Calculated properties

Q: What does LDA give for CaLi2Si2 [I4/mmm] (at 6 GPa)?
A: The volume is 16.3 Å3/atom.

Q: What does GW (G₀W₀@PBEsol) give for 2H delafossite AgAlO2?
A: The calculated minimum vertical band gap is 4.009 eV.

Task: estimate the rev-vdW-DF2 result for B1 TaC (uniaxially strained by -2% along [111]).
Answer: DOS within ~0.2 eV of E_F 0.317 states/eV per atom, mean magnitude of the group velocity on the Fermi surface 9.401 10⁵ m/s, ΔE vs. the undeformed cell 5.939 meV atom⁻¹ and axial stress under uniaxial loading (tensile positive) -8.547 GPa

As measured, BAs (F-43m) has a density of 5.22 g/cm³.
Q: What does rVV10 give for BAs [Fmm2]?
A: The calculated density is 3.664 g/cm³, the avg. NN distance r_NN is 1.964 Å, the a is 3.408 Å, the cell length b is 7.745 Å, the c-axis lattice parameter is 5.888 Å and the average distance from the As site to its 3 nearest neighbors is 1.965 Å.

Task: estimate the MACE-MPA-0+D3(BJ) (machine-learned potential) result for ordered InSe0.5S0.5 [P-3m1].
Answer: volume 28.8 Å3/atom

Task: estimate the LAK result for TiNb2N3 [P-3m1] (on the lattice of HfNb2N3).
Answer: DOS within ~0.2 eV of E_F 0.481 states/eV per atom

Q: What does PBEsol give for TaNi3Cu3Ga [Pmmm] (-2.4% uniaxial strain along [100])?
A: The DOS within ~0.2 eV of E_F is 1.049 states/eV per atom and the ΔE vs. the undeformed cell is 1.613 meV atom⁻¹.

Q: What does MACE-MPA-0 (machine-learned potential) give for Sr2RuSnO6 [I4/m] (uniaxially strained by -1.2% along [100]) (remark: not the ground state)?
A: The volume is 13.2 Å3/atom.

Q: What does PBE+D3(BJ) give for In2GaP3 [P3m1]?
A: The volume is 23.8 Å3/atom.

Task: estimate the BLYP result for rock-salt ScS [Fm-3m] (+1.5% biaxial strain in the (110) plane).
Answer: DOS within ~0.2 eV of E_F 0.620 states/eV per atom, mean magnitude of the group velocity on the Fermi surface 6.278 10⁵ m/s, ΔE vs. the undeformed cell 4.231 meV atom⁻¹ and average in-plane stress (tensile positive) 2.303 GPa

Q: What does HSE06 give for Rb2PtC2 [P-3m1] (lattice fixed to that of Cs2PtC2)?
A: The calculated band gap is 1.59 eV.

Task: estimate the GLLB-SC result for Ge5Si11 [Pm] (-1% biaxial strain in the (001) plane).
Answer: orientationally averaged effective hole mass (harmonic average) 0.188 m₀

Q: What does PBEsol give for CoNiCuAl3 [Amm2]?
A: The ΔH_f is -0.50 eV atom⁻¹.

Task: estimate the PBE result for Y4Co7Ge6 [Im-3m].
Answer: largest atomic spin magnetic moment 0.000 μ_B

Q: What does PBE give for TiYSc2O6 [R32]?
A: The ΔH_f is -3.16 eV atom⁻¹.

Task: estimate the LDA result for a sheet of GeSe (+1.5% uniaxial strain along a shortest lattice vector).
Answer: VBM depth below vacuum 4.50 eV